Computed values

[RPBE ΔSCF on r2SCAN+rVV10 geometries] bare Co(0001), surface Co atom (bonded to 9 Co, and to C and Mo of the adsorbate; 0.1 Å above the adsorbate-free surface's top heavy atom; one of 3 alike) beside the adsorbed product of the step Mo(CO)6 → Mo(CO)5* + CO*, coverage 1.19 per nm² (remark: its lab check passed, but had no case like this; its calibration, in a metal, may not carry over; the product may have lower forms; about the mean of a spin-split line): core-level Co 2p3/2 binding energy (from the Fermi level, calibrated to one measured line) = 778.18 eV